First-principles data

According to MACE-MPA-0 (machine-learned potential), Pb2Mg2SeTe3 (space group Pmmm) has a VRH shear modulus G of 22.43 GPa, a Hill Young's modulus E_H of 57.37 GPa, a polycrystalline Poisson's ratio ν (Hill average) of 0.279, a polycrystalline longitudinal sound velocity of 3.389 km/s, a shear sound speed (polycrystalline) of 1.876 km/s and a θ_D from elastic constants of 200.0 K.

At the SevenNet-l3i5 (machine-learned potential) level, Pb₂In₂O₅ (space group Ima2) shows a VRH shear modulus G of 26.05 GPa, a Hill Young's modulus E_H of 69.08 GPa, a polycrystalline Poisson's ratio ν (Hill average) of 0.326, a polycrystalline longitudinal sound velocity of 3.565 km/s, a shear sound speed (polycrystalline) of 1.812 km/s and a θ_D from elastic constants of 235.9 K.

At the PET-OMat-S (machine-learned potential) level, Bi3As (space group Cm) shows a VRH shear modulus G of 14.89 GPa, a Hill Young's modulus E_H of 39.47 GPa, a polycrystalline Poisson's ratio ν (Hill average) of 0.325, a polycrystalline longitudinal sound velocity of 2.547 km/s, a shear sound speed (polycrystalline) of 1.297 km/s and a θ_D from elastic constants of 135.0 K.

Experimentally, unstrained SnO2 (P42/mnm) has a shear modulus of 98 GPa (polycrystal, 293 K), a Young's modulus of 263 GPa (298 K) and a Poisson's ratio of 0.29 (298 K). According to SevenNet-0 (machine-learned potential), fluorite-type SnO₂ (space group Fm-3m) (fixed ZrO₂ cell) has a VRH shear modulus G of 57.99 GPa, a Hill Young's modulus E_H of 158.1 GPa, an elastic stiffness c11 of 434.0 GPa, an elastic stiffness c12 of 71.26 GPa, an elastic stiffness c44 of 20.19 GPa and a polycrystalline Poisson's ratio ν (Hill average) of 0.363.